When Fm-3m PbS(100)/Fm-3m NaBr(100) is calculated with r2SCAN+rVV10 with HSE06 band edges, the hole barrier from PbS into NaBr is 2.74 eV and the electron barrier from NaBr into PbS is -2.16 eV.